First-principles data

* aqueous [MoO2(C3H5O3)(OH)(H2O)], distorted octahedral, singlet, ligand bound by 1 alcohol O and 1 carboxyl O, protonated at carboxyl O; ligand, in any protonation state: L-lactate: B3LYP-D4/C-PCM with no outer waters bond length from Mo to the ligand's alcohol O 1.933 Å, length of the bond between Mo and the carboxyl O of the ligand 2.375 Å, Mo–O distance (terminal oxo) 1.709 Å, Mo–O_OH distance 1.919 Å, Mo–O_w bond distance 2.427 Å